HSE06 predicts that Ag<sub>Cu</sub> in Heusler InCu<sub>2</sub>Ce (1 in 16) has a DOS within ~0.4 eV of E<sub>F</sub> of 0.299 states/eV per atom.
rev-vdW-DF2 gives the (010) face of BaAsF (C2/m) (4.5 Å film) (remark: doubtful) a DOS within ~0.2 eV of E<sub>F</sub> of 0.312 states/eV per atom.
HSE06 predicts that a (110) film of CaLaCuGa (about 10 Å thick, with Ba for the outermost Ca) has a theoretical electronic band gap of 0.00 eV.
HSE06 predicts that the (001) surface of Rb2VSe5 (C2) (9.8 Å film) (remark: not the ground state; doubtful: the cell isn't fully relaxed) has a highest spin moment of any atom of 0.209 μB.
PET-OMAD-S (machine-learned potential) gives Nb<sub>3</sub>TaY<sub>2</sub>Ge<sub>4</sub> (C222) a cell volume per atom of 19.0 Å^3/atom.
r²SCAN+rVV10 gives the (100) surface of Cu2AlBS4 (I-4) (7.6 Å film) a CBM depth below vacuum of 4.27 eV.
PBEsol gives the (001) face of AuCsSe<sub>3</sub> (C2/c) (3.5 Å film) a CBM depth below vacuum of 3.15 eV.
AM05 predicts that N<sub>i</sub> (q = 0) in ZnCo<sub>2</sub>Zr<sub>3</sub> (P4/mmm) (24-atom cell, from the pure elements) (remark: doubtful: it includes the strain energy of another functional's geometry) has an E<sub>f</sub> of -3.31 eV.
PBEsol gives a neutral In vacancy (site 1 of 3) in In3Ga5P7As (Pmm2) (32-atom cell) a theoretical occupied-unoccupied gap of 0.000 eV.
PBEsol+DMFT predicts that Co<sub>3</sub>RuTa<sub>2</sub> (P6<sub>3</sub>/mmc) has a largest long-lived d-shell local moment in the paramagnetic state of 0.256 μB and a largest instantaneous d-shell magnetic moment of 1.517 μB.
LDA gives Zr3PdPtNiAl3 (P-6) (remark: doubtful: it includes the strain energy of another functional's geometry) an E<sub>mix</sub> (ref. Zr<sub>3</sub>Pt<sub>2</sub>NiAl<sub>3</sub> and Zr<sub>3</sub>Pd<sub>2</sub>NiAl<sub>3</sub>, both P-62m) of -1.298 meV/atom.
HSE06 predicts that the (101) face of Pt<sub>2</sub>Fe (I4/mmm) (13.2 Å film) has a theoretical electronic band gap of 0.00 eV.